Computed values

| Formula | Symmetry | System | Theory | Distance from the Mo atom to its nearest neighbour, Sb (charge +1) [Å] | Displacement of the Mo atom from the lattice site (charge +1) [Å] | Distance from the Mo atom to its nearest neighbour, Sb (charge 0) [Å] | Displacement of the Mo atom from the lattice site (charge 0) [Å] | Distance from the Mo atom to its nearest neighbour, Sb (charge -1) [Å] | Displacement of the Mo atom from the lattice site (charge -1) [Å] |
|---|---|---|---|---|---|---|---|---|---|
| GaAlSb2 | P-4m2 | Mo on Ga's site, an ordered alloy | DFT-HSE06 | 2.67 | 0.06 | 2.70 | 0.14 | 2.72 | 0.05 |